Q: What does r2SCAN with semicore states give for an O atom (bonded to 1 In, 1 Ga and 1 Zn at 1.91 to 2.06 Å) in amorphous InGaZnO4 of low density (5.53 g/cm³) (defect-free, quenched sample 1) (remark: such values missed their lab check; a learned potential made the glass)?
A: The ¹⁷O QCC (C_Q) is 3.29 MHz.